According to PBEsol + Landauer transport, the Σ9 (114)[1-10] symmetric tilt grain boundary in bcc V (remark: the same calculation in r2SCAN missed its lab check; its magnetic state is unsure) has a specific resistance, ↑ spin channel only of 1.19 fΩ m² and a spin-down resistance-area product of 1.19 fΩ m².

According to PBEsol + Landauer transport, the (22-43)[1-100] symmetric tilt grain boundary in hcp Ti (remark: the same calculation in r2SCAN missed its lab check; its magnetic state is unsure) has a specific resistance, ↑ spin channel only of 5.21 fΩ m² and a spin-down resistance-area product of 5.21 fΩ m².

According to PBEsol + Landauer transport, Mn at the Σ7 (321)[-111] symmetric tilt grain boundary in fcc Rh (substituting for Rh, 3.7 solute atoms per nm²) (remark: the same calculation in r2SCAN missed its lab check on pure metals' clean boundaries; what a magnetic solute adds depends strongly on the functional; may not be converged) has a specific resistance, ↑ spin channel only of 1.12 fΩ m² and a spin-down resistance-area product of 1.35 fΩ m².

At the PBEsol + Landauer transport level, CsCl-structured RuAl(110) on both sides of 14.3 O atoms per square nanometre (written bottom/top, parallel close-packed rows) (remark: the same calculation in r2SCAN missed its lab check on sharp joins of pure metals; an idealized interface; its magnetic state is unsure; a lower structure may exist) shows a specific resistance, ↑ spin channel only of 12.0 fΩ m² and a spin-down resistance-area product of 12.0 fΩ m².